At the r²SCAN level, FeS (P63mc) shows a largest atom-resolved magnetic moment of 3.27 μB and a saturation magnetisation μ_0M_s of 0.00 T. In experiments on FeS (hexagonal), the ordered moment is 4 μB (for Fe, neutron diffraction). According to r2SCAN+U+rVV10, Mn3W2Br12 (C2/m) has a largest atom-resolved magnetic moment of 4.58 μB and a saturation magnetisation μ_0M_s of 0.49 T. According to r2SCAN+rVV10, Pm2Ac2AsS2F2 (R-3m) (remark: 4f moments left out) has a largest atom-resolved magnetic moment of 0.03 μB, a saturation magnetisation μ_0M_s of 0.04 T, a spin polarization ratio at the Fermi energy (absolute value) of 44 % and an energy advantage of parallel spin alignment over the best alternative arrangement of 7 meV per magnetic atom. At the r2SCAN+U level, ZnNi2Co2O5 (R-3m) shows a largest atom-resolved magnetic moment of 2.60 μB, a saturation magnetisation μ_0M_s of 0.00 T and an energy advantage of parallel spin alignment over the best alternative arrangement of -72 meV per magnetic atom. At the r²SCAN level, TiCoB3 (Imma) shows a largest atom-resolved magnetic moment of 0.14 μB, a saturation magnetisation μ_0M_s of 0.02 T, a spin polarization ratio at the Fermi energy (absolute value) of 4 % and an energy advantage of parallel spin alignment over the best alternative arrangement of 0.0 meV per magnetic atom. According to r²SCAN, YMn3Fe2 (P6/mmm) has a largest atom-resolved magnetic moment of 3.70 μB, a saturation magnetisation μ_0M_s of 0.96 T, a spin polarization ratio at the Fermi energy (absolute value) of 40 % and an energy advantage of parallel spin alignment over the best alternative arrangement of -79 meV per magnetic atom. At the r²SCAN level, TaNi (Pm-3m) shows a largest atom-resolved magnetic moment of 0.42 μB, a saturation magnetisation μ_0M_s of 0.32 T, a spin polarization ratio at the Fermi energy (absolute value) of 26 % and an energy advantage of parallel spin alignment over the best alternative arrangement of 6.7 meV per magnetic atom. At the r2SCAN+rVV10 level, KVOF3 (Cm) shows a largest atom-resolved magnetic moment of 0.72 μB, a saturation magnetisation μ_0M_s of 0.00 T and an energy advantage of parallel spin alignment over the best alternative arrangement of -7 meV per magnetic atom.